ωB97X-D3(BJ) gives the gas-phase conversion of Mo(CH2CHCH2)4 to Mo(CH2CHCH2)3(HCOO) via protonolysis by HCOOH with release of CH3CHCH2 a Mo-O bond length in the first product (bond formed by the reaction) of 2.21 angstrom, a Mayer bond order (MBO) of the newly formed Mo–O bond in the first product of 1.03, a Hirshfeld charge of Mo in the first product of 0.55 e, a r(H–C) for the bond formed in the second product of 1.10 angstrom and a H-C Mayer BO (bond formed, product 2) of 0.96.